First-principles data

r²SCAN run on Ga4AlN2P3, (11-20) film, about 7 Å thick (on the ordered crystal's own axes), with Sb for the outermost P finished: conduction band minimum below the vacuum level = 3.8 eV
LDA run on Nb₆WPt (I4/mmm) (remark: doubtful: it includes the strain energy of another functional's geometry) finished: ΔEf = -0.1 eV per atom
r²SCAN run on Pt₅InGe (P4/mmm), Ir_Pt defect (12-fold site), on 1 of 20 sublattice sites finished: a-axis lattice constant = 3.984 Å, lattice parameter c = 7.196 Å, ⟨dNN⟩ (dopant site, 12-fold coordination) = 2.838 Å, change in average atomic volume = -0.181 %
LDA run on Ge2SbS3 (P-1), neutral Sb vacancy, 36-atom cell finished: DOS near EF (about ±0.4 eV) = 0.216 states/eV per atom
r²SCAN run on Hf₃Pt₂NiAl₃ (P-62m) finished: incompressibility = 170 GPa
HSE06 run on LaTi₂AlO₆ (Pmc2₁), neutral V_O defect (site 3 of 4), 40 atoms per supercell, pure elements as reference (remark: doubtful: it includes the strain energy of another functional's geometry) finished: defect formation energy = 5.6 eV
HSE06+D3(BJ) run on Mg₃Sn₅O₈ (Pm), neutral V_Sn defect (site 4 of 5), 32 atoms per supercell, pure elements as reference (remark: doubtful: it includes the strain energy of another functional's geometry) finished: defect formation energy = 2.6 eV
MACE-MPA-0 (machine-learned potential) run on CaAu₂Al (R-3m) finished: C44 = 24.83 GPa, νH = 0.297, speed of sound (longitudinal, polycrystalline) = 3.267 km s⁻¹, polycrystalline transverse sound velocity = 1.756 km s⁻¹, Debye temperature (elastic) = 209.1 K